DFT results

[r2SCAN+rVV10 with HSE06 band edges] Fm-3m Pt(100) on P-3m1 La2O3(01-11), fit 4 (remark: this method failed a lab check: a barrier's change between two metals on one substrate): barrier height ΦBn = 3.21 eV, barrier height ΦBp = 2.07 eV
[r2SCAN+rVV10] PdS2/MoSTe heterobilayer: interfacial binding energy (Eb) = 16.9 meV/Å², vertical distance between the layers = 3.49 Å, interface dipole = 0.0732 eV